Simulation summary

1. PbFCl-type ZrOS: PBEsol on HSE06 bands + SOC isotropically averaged electron mobility μe at 300 K 209.2 cm²/(V s), 300 K electron mobility parallel to the basal plane 237.1 cm²/(V s), μn (∥ c, T = 300 K) 153.4 cm²/(V s), directionally averaged hole mobility at 300 K 114.5 cm²/(V s), 300 K ab-plane hole mobility μh 134.2 cm²/(V s), hole mobility parallel to c at T = 300 K 74.94 cm²/(V s)